AlInS3(10-10) surface in P6_3/mmc, No. 194, 10.2 Å thin film by DFT (PBEsol) (remark: doubtful: it includes the strain energy of another functional's geometry) => surface formation energy 0.43 J/m²
L11 NiCu in R-3m, (10-10) surface, 4.3 Å film by PW91 (remark: doubtful: it includes the strain energy of another functional's geometry) => surface formation energy 2.26 J/m²